rev-vdW-DF2 predicts that Ti(N(CH3)2)3Cp adsorbed on Si-terminated C54-TiSi2(111) precovered with 2.8 (Cp) per nm² (lateral cell area: 1.82 nm²) has a longest titanium-nitrogen bond length in the adsorbate of 1.94 angstrom, a longest carbon-nitrogen bond length in the adsorbate of 1.46 angstrom, a longest titanium-carbon bond length in the adsorbate of 2.47 angstrom and a longest C–C bond in the adsorbed species of 1.42 angstrom.